First-principles data

tetragonal Cd2GeO4 (cadmium orthogermanate) [I-42m] / AM05 / hole effective mass (harmonic mean over directions) 2.148 m0 / modulus of rigidity (Hill average) 14.18 GPa / aggregate Young's modulus Y (VRH) 39.38 GPa / elastic stiffness coefficient c11 98.94 GPa / elastic stiffness coefficient c12 68.54 GPa
MgZnGe2As4 [I-4] / TM / hole effective mass (harmonic mean over directions) 0.132 m0
rhombohedral Cs2SN2 [R-3m] / DFT (PBEsol) / hole effective mass (harmonic mean over directions) 1.748 m0 / modulus of rigidity (Hill average) 9.95 GPa / aggregate Young's modulus Y (VRH) 25.07 GPa / elastic stiffness coefficient c11 30.75 GPa / elastic stiffness coefficient c12 11.92 GPa
cubic lithium gallium carbide (LiGaC) [F-43m] / DFT-LDA / hole effective mass (harmonic mean over directions) 0.274 m0
monoclinic TiSe2Br2 [C2/m] / BEEF-vdW / hole effective mass (harmonic mean over directions) 2.858 m0
AgSr2Br5 [C2/c] / r2SCAN meta-GGA (remark: doubtful) / hole effective mass (harmonic mean over directions) 0.951 m0
rhombohedral beryllium cadmium zinc selenide (BeCdZn2Se4) [R3m] / MS-PBEl / hole effective mass (harmonic mean over directions) 0.384 m0
tetragonal K2SCl4I2 [I4/m] / r2SCAN meta-GGA / hole effective mass (harmonic mean over directions) 1.357 m0 / highest Gamma-point phonon wavenumber of the calculated cell 325.0 1/cm
trigonal LuZrSbO6 [P312] / r2SCAN meta-GGA (remark: doubtful) / hole effective mass (harmonic mean over directions) 2.253 m0
tetragonal Rb2MgI2Cl2 [I4/mmm] / AK13 / hole effective mass (harmonic mean over directions) 1.421 m0
orthorhombic potassium sodium cadmium hydride (KNa2CdH5) [Immm] / DFT (PBEsol) / hole effective mass (harmonic mean over directions) 0.448 m0 / modulus of rigidity (Hill average) 15.75 GPa / aggregate Young's modulus Y (VRH) 39.86 GPa / Poisson's ratio ν_H in the Hill approximation 0.265 / longitudinal sound velocity v_l (polycrystalline) 4.361 km/s
trigonal GaAsSiTe [P3m1] / r2SCAN+rVV10 / hole effective mass (harmonic mean over directions) 0.206 m0
rhombohedral Cs2PbSeSO8 [R3m] / DFT-LDA / hole effective mass (harmonic mean over directions) 2.755 m0
monoclinic Ga3AlPSb3 [Cm] / r2SCAN meta-GGA / hole effective mass (harmonic mean over directions) 0.120 m0
tetragonal MgHgSiGeP4 [I-4] / GLLB-SC / hole effective mass (harmonic mean over directions) 0.338 m0
tetragonal Li2Be2PSb [P4mm] / r2SCAN meta-GGA / hole effective mass (harmonic mean over directions) 0.282 m0